{"compound": "the third transition state in the aqueous cleavage of the Si-Si bond of SiH(GeH3)2-SiH3 (a cluster model of SiGe) by F⁻", "system": "3 further explicit waters, etchant at 1 mol/L, associative path; at this point: Si-O forms and H transfer", "method": "ωB97M-V/SMD//B3LYP-D4", "intrinsic atomic orbital (IAO) charge on the Si center [e]": 0.81, "IAO charge on the leaving Si [e]": -0.08, "Si-O Wiberg bond order (forming bond)": 0.29}
{"compound": "fourth transition state in the aqueous cleavage of the Si-Ge bond of Si(GeH3)F2-GeH3 (a cluster model of SiGe) by F⁻", "system": "3 further explicit waters, etchant at 1 mol/L, associative path; at this point: 2 H transfers", "method": "ωB97M-V/SMD//B3LYP-D4", "intrinsic atomic orbital (IAO) charge on the Si center [e]": 1.70, "IAO charge on the leaving Ge [e]": -0.34}
{"compound": "intermediate in the aqueous cleavage of the Si-Ge bond of Si(SiH3)2(OH)-GeH3 (a cluster model of SiGe) by water", "system": "3 further explicit waters, in pure water, direct path with no adduct; at this point: with the bond broken and a new group on the center", "method": "ωB97M-V/SMD//B3LYP-D4", "intrinsic atomic orbital (IAO) charge on the Si center [e]": 1.02, "IAO charge on the leaving Ge [e]": -0.34}
{"compound": "second intermediate in the aqueous cleavage of the Si-Si bond of SiF-Si across the dimer of a nine-atom cage cut from Si(100) and capped with H (a cluster model of silicon) by HF", "system": "3 further explicit waters, etchant at 1 mol/L, associative path; at this point: with the bond broken and a new group on the center", "method": "ωB97M-V/SMD//B3LYP-D4", "intrinsic atomic orbital (IAO) charge on the Si center [e]": 1.16, "IAO charge on the leaving Si [e]": -0.40}
{"compound": "second intermediate in the aqueous cleavage of the Si-Ge bond of Si(OSiH3)3-GeH3 (a cluster model of SiGe under its native oxide) by F⁻", "system": "3 further explicit waters, etchant at 1 mol/L, associative path; at this point: with the bond broken and a new group on the center", "method": "ωB97M-V/SMD//B3LYP-D4", "intrinsic atomic orbital (IAO) charge on the Si center [e]": 2.00, "IAO charge on the leaving Ge [e]": -0.39, "Wiberg bond order (WBO) of the new silicon–fluorine bond": 0.63}
{"compound": "second intermediate in the aqueous cleavage of the Si-Ge bond of SiH2(OH)-GeH3 (a cluster model of SiGe) by F⁻", "system": "3 further explicit waters, etchant at 1 mol/L, associative path; at this point: with the bond broken and a new group on the center", "method": "ωB97M-V/SMD//B3LYP-D4", "intrinsic atomic orbital (IAO) charge on the Si center [e]": 1.44, "IAO charge on the leaving Ge [e]": -0.40, "Wiberg bond order (WBO) of the new silicon–fluorine bond": 0.58}
{"compound": "the third transition state in the aqueous cleavage of the Si-Si bond of SiH(OH)-Si on an edge of a ten-atom cage cut from silicon and capped with H, as on a (100) face (a cluster model of silicon) by F⁻", "system": "3 further explicit waters, etchant at 1 mol/L, associative path; at this point: H transfer", "method": "ωB97M-V/SMD//B3LYP-D4", "intrinsic atomic orbital (IAO) charge on the Si center [e]": 1.29, "IAO charge on the leaving Si [e]": -0.20}
{"compound": "fourth transition state in the aqueous cleavage of the Si-Si bond of SiF-Si under the dimer of a nine-atom cage cut from Si(100) and capped with H (a cluster model of silicon) by F⁻", "system": "3 further explicit waters, etchant at 1 mol/L, associative path; at this point: H transfer", "method": "ωB97M-V/SMD//B3LYP-D4", "intrinsic atomic orbital (IAO) charge on the Si center [e]": 1.19, "IAO charge on the leaving Si [e]": -0.16}
{"compound": "second transition state in the aqueous cleavage of the Si-Si bond of SiH2-SiH2 in the ring SiH2(SiH2)3 (a cluster model of amorphous silicon) by water", "system": "3 further explicit waters, in pure water, direct path with no adduct; at this point: 2 H transfers", "method": "ωB97M-V/SMD//B3LYP-D4", "intrinsic atomic orbital (IAO) charge on the Si center [e]": 0.85, "IAO charge on the leaving Si [e]": -0.32}
{"compound": "second intermediate in the aqueous cleavage of the Si-H bond of Si-H at a corner of a ten-atom cage cut from silicon and capped with H, as on a (111) face (a cluster model of silicon) by F⁻", "system": "3 further explicit waters, etchant at 1 mol/L, associative path; at this point: with the bond broken and a new group on the center", "method": "ωB97M-V/SMD//B3LYP-D4", "intrinsic atomic orbital (IAO) charge on the Si center [e]": 0.59, "IAO charge on the leaving H [e]": -0.49, "Wiberg bond order (WBO) of the new silicon–fluorine bond": 0.59}
{"compound": "third transition state in the aqueous cleavage of the Si-Si bond of Si(SiH3)2(OH)-SiH3 (a cluster model of silicon) by water (helped by ethylenediamine)", "system": "3 further explicit waters, etchant at 1 mol/L, associative path; at this point: H transfer", "method": "ωB97M-V/SMD//B3LYP-D4", "intrinsic atomic orbital (IAO) charge on the Si center [e]": 1.07, "IAO charge on the leaving Si [e]": 0.00}
{"compound": "2nd TS for Si-Ge cleavage with OH⁻(aq) as the etching species and the SiH(GeH3)(SiH3)-GeH3 cluster standing in for SiGe", "system": "3 further explicit waters, etchant at 1 mol/L, direct path with no adduct; at this point: H transfer", "method": "ωB97M-V/SMD//B3LYP-D4", "intrinsic atomic orbital (IAO) charge on the Si center [e]": 0.72, "IAO charge on the leaving Ge [e]": -0.10}
{"compound": "second intermediate in the aqueous cleavage of the Si-Si bond of SiH2(OH)-Si(SiH3)3 (a cluster model of silicon) by OH⁻", "system": "3 further explicit waters, etchant at 1 mol/L, associative path; at this point: with the bond broken and a new group on the center", "method": "ωB97M-V/SMD//B3LYP-D4", "intrinsic atomic orbital (IAO) charge on the Si center [e]": 1.37, "IAO charge on the leaving Si [e]": -0.51}
{"compound": "third transition state in the aqueous cleavage of the Si-Si bond of Si(SiH3)(OH)F-SiH3 (a cluster model of silicon) by HF2⁻", "system": "3 further explicit waters, etchant at 1 mol/L, associative path; at this point: 2 H transfers", "method": "ωB97M-V/SMD//B3LYP-D4", "intrinsic atomic orbital (IAO) charge on the Si center [e]": 1.65, "IAO charge on the leaving Si [e]": -0.15}
{"compound": "the third transition state in the aqueous cleavage of the Si-Si bond of Si(SiH3)2(OH)-SiH3 (a cluster model of silicon) by OH⁻", "system": "3 further explicit waters, etchant at 1 mol/L, associative path; at this point: H transfer", "method": "ωB97M-V/SMD//B3LYP-D4", "intrinsic atomic orbital (IAO) charge on the Si center [e]": 1.07, "IAO charge on the leaving Si [e]": -0.03}
{"compound": "the third transition state in the aqueous cleavage of the Si-Ge bond of SiH2(OH)-Ge(GeH3)3 (a cluster model of SiGe) by F⁻", "system": "3 further explicit waters, etchant at 1 mol/L, associative path; at this point: H transfer", "method": "ωB97M-V/SMD//B3LYP-D4", "intrinsic atomic orbital (IAO) charge on the Si center [e]": 1.42, "IAO charge on the leaving Ge [e]": -0.27}
{"compound": "second intermediate in the aqueous cleavage of the Si-H bond of SiH(SiH3)2-H (a cluster model of silicon) by OH⁻", "system": "4 further explicit waters, etchant at 1 mol/L, associative path; at this point: with the bond broken and a new group on the center", "method": "ωB97M-V/SMD//B3LYP-D4", "intrinsic atomic orbital (IAO) charge on the Si center [e]": 0.69, "IAO charge on the leaving H [e]": -0.49, "Wiberg bond order (WBO) of the new silicon–oxygen bond": 0.77}
{"compound": "third intermediate in the aqueous cleavage of the Si-Si bond of Si(OH)3-SiH3 (a cluster model of silicon) by HF2⁻ with NH4⁺", "system": "3 further explicit waters, etchant at 1 mol/L, its parts already together, associative path; at this point: with the bond broken and a new group on the center", "method": "ωB97M-V/SMD//B3LYP-D4", "intrinsic atomic orbital (IAO) charge on the Si center [e]": 1.96, "IAO charge on the leaving Si [e]": -0.26}
{"compound": "fourth transition state in the aqueous cleavage of the Si-Sn bond of SiH2(OH)-SnH3 (a cluster model of SiGeSn) by HF", "system": "3 further explicit waters, etchant at 1 mol/L, associative path; at this point: H transfer", "method": "ωB97M-V/SMD//B3LYP-D4", "intrinsic atomic orbital (IAO) charge on the Si center [e]": 1.45, "IAO charge on the leaving Sn [e]": 0.09}
{"compound": "second intermediate in the aqueous cleavage of the Si-H bond of Si-H on the dimer of a nine-atom cage cut from Si(100) and capped with H (a cluster model of silicon) by OH⁻", "system": "3 further explicit waters, etchant at 1 mol/L, associative path; at this point: with the bond broken and a new group on the center", "method": "ωB97M-V/SMD//B3LYP-D4", "intrinsic atomic orbital (IAO) charge on the Si center [e]": 0.56, "IAO charge on the leaving H [e]": -0.49, "Wiberg bond order (WBO) of the new silicon–oxygen bond": 0.80}
{"compound": "intermediate in the aqueous cleavage of the Si-Sn bond of SiH2(OH)-SnH3 (a cluster model of SiGeSn) by water", "system": "3 further explicit waters, in pure water, direct path with no adduct; at this point: with the bond broken and a new group on the center", "method": "ωB97M-V/SMD//B3LYP-D4", "intrinsic atomic orbital (IAO) charge on the Si center [e]": 1.38, "IAO charge on the leaving Sn [e]": -0.03}
{"compound": "third transition state in the aqueous cleavage of the Si-Si bond of Si(OH)3-SiH3 (a cluster model of silicon) by OH⁻", "system": "no further explicit waters, etchant at 1 mol/L, associative path; at this point: H transfer", "method": "ωB97M-V/SMD//B3LYP-D4", "intrinsic atomic orbital (IAO) charge on the Si center [e]": 1.91, "IAO charge on the leaving Si [e]": -0.03}
{"compound": "second intermediate in the cleavage of the Si–Ge bond of the SiGe cluster model Si(GeH3)(OH)2-GeH3 by HF2⁻ in aqueous solution", "system": "no further explicit waters, etchant at 1 mol/L, associative path; at this point: with the bond broken and a new group on the center", "method": "ωB97M-V/SMD//B3LYP-D4", "intrinsic atomic orbital (IAO) charge on the Si center [e]": 1.61, "IAO charge on the leaving Ge [e]": -0.33, "Wiberg bond order (WBO) of the new silicon–fluorine bond": 0.60}
{"compound": "fourth transition state in the aqueous cleavage of the Si-Si bond of SiF3-Si(SiH3)3 (a cluster model of silicon) by OH⁻", "system": "3 further explicit waters, etchant at 1 mol/L, associative path; at this point: H transfer", "method": "ωB97M-V/SMD//B3LYP-D4", "intrinsic atomic orbital (IAO) charge on the Si center [e]": 2.05, "IAO charge on the leaving Si [e]": -0.38}
{"compound": "third transition state in the aqueous cleavage of the Si-Si bond of Si(SiH3)F2-SiH3 (a cluster model of silicon) by F⁻ with NH4⁺", "system": "3 further explicit waters, etchant at 1 mol/L, its parts already together, associative path; at this point: 2 H transfers", "method": "ωB97M-V/SMD//B3LYP-D4", "intrinsic atomic orbital (IAO) charge on the Si center [e]": 1.66, "IAO charge on the leaving Si [e]": -0.17}
{"compound": "the third transition state in the aqueous cleavage of the Si-Si bond of SiH2(OH)-SiH2SiH3 (a cluster model of silicon) by OH⁻", "system": "3 further explicit waters, etchant at 1 mol/L, associative path; at this point: H transfer", "method": "ωB97M-V/SMD//B3LYP-D4", "intrinsic atomic orbital (IAO) charge on the Si center [e]": 1.35, "IAO charge on the leaving Si [e]": -0.10}
{"compound": "transition state 2 of the aqueous-phase SiH2(GeH3)-GeH3 + HCl reaction (Si–Ge scission, cluster model of SiGe)", "system": "3 further explicit waters, etchant at 1 mol/L, its parts already together, direct path with no adduct; at this point: H transfer", "method": "ωB97M-V/SMD//B3LYP-D4", "intrinsic atomic orbital (IAO) charge on the Si center [e]": 0.63, "IAO charge on the leaving Ge [e]": -0.23}
{"compound": "second intermediate in the aqueous cleavage of the Si-Si bond of SiH(GeH3)2-SiH3 (a cluster model of SiGe) by F⁻", "system": "3 further explicit waters, etchant at 1 mol/L, associative path; at this point: with the bond broken and a new group on the center", "method": "ωB97M-V/SMD//B3LYP-D4", "intrinsic atomic orbital (IAO) charge on the Si center [e]": 0.80, "IAO charge on the leaving Si [e]": -0.30, "Wiberg bond order (WBO) of the new silicon–fluorine bond": 0.53}
{"compound": "third transition state in the aqueous cleavage of the Si-Si bond of SiH(OSiH3)2-SiH3 (a cluster model of silicon's native oxide) by OH⁻", "system": "3 further explicit waters, etchant at 1 mol/L, associative path; at this point: H transfer", "method": "ωB97M-V/SMD//B3LYP-D4", "intrinsic atomic orbital (IAO) charge on the Si center [e]": 1.67, "IAO charge on the leaving Si [e]": -0.13}
{"compound": "second intermediate in the aqueous cleavage of the Si-Ge bond of Si(OSiH3)(GeH3)2-GeH3 (a cluster model of SiGe under its native oxide) by F⁻", "system": "3 further explicit waters, etchant at 1 mol/L, associative path; at this point: with the bond broken and a new group on the center", "method": "ωB97M-V/SMD//B3LYP-D4", "intrinsic atomic orbital (IAO) charge on the Si center [e]": 1.17, "IAO charge on the leaving Ge [e]": -0.37, "Wiberg bond order (WBO) of the new silicon–fluorine bond": 0.59}
{"compound": "third transition state in the aqueous cleavage of the Si-Si bond of SiHF-Si on an edge of a ten-atom cage cut from silicon and capped with H, as on a (100) face (a cluster model of silicon) by water", "system": "3 further explicit waters, in pure water, associative path; at this point: 2 H transfers", "method": "ωB97M-V/SMD//B3LYP-D4", "intrinsic atomic orbital (IAO) charge on the Si center [e]": 1.30, "IAO charge on the leaving Si [e]": -0.22}
{"compound": "second transition state in the aqueous cleavage of the Si-Sb bond of SiH2(OH)-SbH2 (a cluster model of antimony-doped silicon) by water", "system": "3 further explicit waters, in pure water, direct path with no adduct; at this point: H transfer", "method": "ωB97M-V/SMD//B3LYP-D4", "intrinsic atomic orbital (IAO) charge on the Si center [e]": 1.39, "IAO charge on the leaving Sb [e]": -0.27}